First-principles data

Calculations on the reaction O-H* + HfCp2Me2 → O-Hf(C5H5)Me2* + CpH (HfCp2Me2 = bis(cyclopentadienyl)dimethylhafnium) on amorphous Al2O3 with 7.2 OH/nm² (1.11 nm² cell) with ωB97M-V//r2SCAN+rVV10 (remark: r2SCAN+rVV10 missed its lab check on barriers; a lower path may exist; includes a surface proton's move; one patch of a glass that a learned potential made; the slab has a lower form) yield an E_a from the adsorbed state of 1.02 eV.
With r2SCAN+rVV10, we obtain for the reaction SiH4(g) + Cl* → SiH3* + HCl(g) (exchange with a surface group; the two bonds swap partners) at a surface Ge atom on chlorine-covered germanium (001) 2×1 surface (2.56 nm² cell) (remark: not checked against measurements) an activation barrier from the adsorbed state of 1.46 eV, an apparent activation energy (TS relative to the separated reactants) of 1.35 eV, a reverse barrier from the adsorbed products of 1.33 eV and a max(E_j − E_i) over all states i and later states j of the reaction path, including the desorbed state of 1.46 eV.
Calculations on the reaction SiCl3* → SiCl2* + Cl* (decomposition of an adsorbed fragment; the group's Cl moves to a surface Ge atom that is two bonds from its site, and its Si atom bonds to a surface Ge atom that is two bonds from its site) at the two atoms of one dimer (Ge-SiCl3 and Ge-Cl) on Ge monolayer on Si(001)-(2×1), bare except at the reaction site (2.36 nm² cell) with RPBE//r2SCAN+rVV10 (remark: r2SCAN+rVV10 missed its lab check on barriers; a state with two lone dangling bonds may have a lower, spin-polarized form) yield an E_a of 1.29 eV and a ΔE‡_rev of 0.72 eV.
With HSE06-D3(BJ)//r2SCAN+rVV10, we obtain for the etch step (*O)Si(OH)3 + H2O(g) → *OH + Si(OH)4(g) (H2O breaking the last Si-O back bond, with a neighbouring group of the surface as the proton's relay; once the site has reacted with 1 H2O) on α-quartz SiO2(0001) slab at a geminal hydroxyl coverage of 9.7 OH/nm² (1.44 nm² cell) (remark: r2SCAN+rVV10 missed its lab check on barriers; a higher saddle may lie on the way) an energy barrier from the adsorbed reactants to the transition state of 1.86 eV, an E(TS) − E(separated reactants) of 1.22 eV and a reverse barrier from the adsorbed products of 1.42 eV.
Calculations on the reaction NMe2* + H* → HNMe2 (ligand's removal by adsorbed hydrogen; following HNMe2 → NMe2* + H*) on bare Mo(110) (1.12 nm² cell) with RPBE//r2SCAN+rVV10 (remark: not checked against measurements) yield an E_a of 1.56 eV and a max(E_j − E_i) over all states i and later states j of the reaction path, including the desorbed state of 1.56 eV.
With HSE06-D3(BJ)//r2SCAN+rVV10, we obtain for the reaction N-H* + Hf(OtBu)4 → N-Hf(OtBu)3* + tBuOH (Hf(OtBu)4 = tetrakis(tert-butoxo)hafnium) on a-Si3N4 with an areal density of 4.3 per nm² for NH2 and 4.3 per nm² for NH (2.33 nm² cell) (remark: r2SCAN+rVV10 missed its lab check on barriers; its edge-sharing tetrahedra may be unusually reactive; one patch of a glass that a learned potential made; the slab has a lower form) an E_a from the adsorbed state of 0.53 eV and an apparent barrier (transition state vs. separated reactants) of -1.01 eV.
Calculations on the etch step (*Si)2SiCl2 → the surface without it + SiCl2(g) (SiCl2 leaving; once the site has reacted with 1 HCl) on Si(100)-(2×1), with one H on each dimer atom (1.18 nm² cell) with HSE06-D3(BJ)//r2SCAN+rVV10 (remark: r2SCAN+rVV10 missed its lab check on barriers; a spin crossing wasn't calculated; its electronic state is in doubt; the saddle may be that of another motion) yield an E_a of 3.17 eV and a reverse barrier from the adsorbed products of 0.03 eV.
Calculations on the reaction MoCl5 → MoCl4* + Cl* at a full inhibitor layer of acetylacetone (enol) (bound by Hacac + OH* → C5H7O2* + H2O; 3.0 per nm²) on hydroxylated monoclinic ZrO2 (-111) surface with a bridging OH density of 4.5 nm⁻² (1.33 nm² cell) with HSE06-D3(BJ)//r2SCAN+rVV10 (remark: not checked against measurements; an unconfirmed saddle; the adsorbed precursor is ionized, so this holds only at about one per cell) yield an E_a from the adsorbed state of 0.49 eV.
Calculations on the etch step CF4(g) → CF3 (on 1 Ir and 1 O) + F (on 1 Ir) (CF4 breaking its C-F bond) on IrO2 (110) surface, no adsorbates (1.20 nm² cell) with rev-vdW-DF2//r2SCAN+rVV10 (remark: not checked against measurements; a structure isn't fully relaxed) yield an intrinsic activation energy (relative to the adsorbed reactant) of 1.36 eV, an energy of the transition state relative to the isolated reactants of 1.04 eV and an overall barrier height, max(E_j − E_i) for state j after state i of 1.36 eV.
With optB88-vdW//r2SCAN+rVV10, we obtain for the reaction Ru(tmm)(CO)3 → Ru(tmm)(CO)2* + CO* (Ru(tmm)(CO)3 = tricarbonyl(trimethylenemethane)ruthenium) at a full inhibitor layer of ethanol (bound by EtOH → C2H5O* + ½ H2; 6.7 per nm²) on bare (100) face of TiN (1.78 nm² cell) (remark: not checked against measurements; its electronic state is in doubt) an E_a from the adsorbed state of 2.37 eV.
Calculations on the reaction Hacac → C5H7O2* + H* (by C-H scission; Hacac = acetylacetone (enol)) on clean Ru(0001) (1.01 nm² cell) with optB88-vdW//r2SCAN+rVV10 (remark: r2SCAN+rVV10 missed its lab check on barriers) yield an E_a from the adsorbed state of 0.06 eV and an apparent barrier (transition state vs. separated reactants) of -1.47 eV.
With rev-vdW-DF2//r2SCAN+rVV10, we obtain for the reaction RuCpEt(CO)2 → Ru(C5H5)Et(CO)* + CO (RuCpEt(CO)2 = dicarbonyl(cyclopentadienyl)(ethyl)ruthenium) on AlN(0001) surface terminated by NH2 on three quarters of the top Al and by NH3 on the remaining quarter (1.00 nm² cell) (remark: r2SCAN+rVV10 missed its lab check on barriers; a lower path may exist; the polar slab has an unscreened field) an E_a from the adsorbed state of 2.21 eV and an apparent barrier (transition state vs. separated reactants) of 1.68 eV.
With rev-vdW-DF2//r2SCAN+rVV10, we obtain for the reaction O-H* + MoCl5 → O-MoCl4* + HCl at a full inhibitor layer of aniline (bound by aniline + OH* → C6H6N* + H2O; 4.2 per nm²) on amorphous HfO2 with 6.7 OH per nm² (1.19 nm² cell) (remark: not checked against measurements; one patch of a glass that a learned potential made; the adsorbed precursor is ionized, so this holds only at about one per cell) an E_a from the adsorbed state of 2.87 eV.
Calculations on the ligand transfer Cl* + CF3COOH → CF3COO* + HCl, which hands CF3COO to a top Cu atom (originally bonded to 3 Cl) on CuCl(110) (1.60 nm² cell) with r2SCAN+rVV10 (remark: this method missed its lab check on barriers; no saddle was found; the ligand ends on another atom; the whole slab distorted, so it may not be the real surface) yield an intrinsic activation energy (relative to the adsorbed reactant) of 1.29 eV.
Calculations on the reaction SiH2Cl2(g) → SiHCl2* + H* (dissociative adsorption) at the two atoms of one dimer (bare Si and bare Si) on clean Si(001)-(2×1) with a single substitutional Ga in the top layer, at the nearest equivalent site not directly bonded to the reaction site (2.36 nm² cell) with r2SCAN+rVV10 (remark: this method missed its lab check on barriers) yield an activation barrier from the adsorbed state of 0.36 eV, an apparent activation energy (TS relative to the separated reactants) of -0.22 eV, a ΔE‡_rev of 2.18 eV and an overall kinetic barrier (largest cumulative energy climb between any state and a later one) of 0.36 eV.
With r2SCAN+rVV10, we obtain for the reaction H2O(g) → OH* + H* (dissociative adsorption; OH goes to the Si atom and H to the C atom) at an atom of a step's edge and the lower terrace's nearest (bare Si and bare C) on otherwise H-covered 4H-SiC(000-1) with bilayer steps (2.62 nm² cell) (remark: this method missed its lab check on barriers; no saddle was found) an activation energy relative to the initial point of the path of 0.00 eV.